Calculated properties

[DFT (r2SCAN)] Ag2HgGeTeSe3 (P1), (010) slab: surface formation energy = 0.22 J m⁻²
[r2SCAN+rVV10] Li2CaSiO4 (lithium calcium orthosilicate) (I-42m), (114) slab: surface formation energy = 1.43 J m⁻²
[DFT (r2SCAN)] monoclinic copper germanium sulphide (Cc), (001) slab (remark: may be polar): surface formation energy = 0.40 J m⁻²
[DFT (r2SCAN)] Ruddlesden-Popper distrontium stannate (I4/mmm), (001) slab: surface formation energy = 0.88 J m⁻²
[r2SCAN+rVV10] Se2I2 (selenium monoiodide) (Aea2), (100) slab: surface formation energy = 0.19 J m⁻²
[DFT (r2SCAN)] ZrCrMn intermetallic (Pm), (10-2) slab: surface formation energy = 2.02 J m⁻²
[DFT (PBEsol)] Pt5InSi (platinum indium silicide) (P4/mmm), (112) slab: surface formation energy = 1.74 J m⁻²
[DFT (r2SCAN)] GeSi7 (P1), (01-1) slab: surface formation energy = 1.42 J m⁻²
[DFT (r2SCAN)] Ca5Al2 intermetallic (R-3m), (0001) slab: surface formation energy = 0.49 J m⁻²
[r2SCAN+rVV10] CaGdHg2 intermetallic (Fm-3m), (211) slab: surface formation energy = 1.08 J m⁻²
[DFT (r2SCAN)] Ca5Ni3 intermetallic (I4/mcm), (112) slab, without spin polarization: surface formation energy = 0.68 J m⁻²
[r2SCAN+rVV10] CsCu2P (cesium copper phosphide) (I41/amd), (101) slab: surface formation energy = 0.36 J m⁻²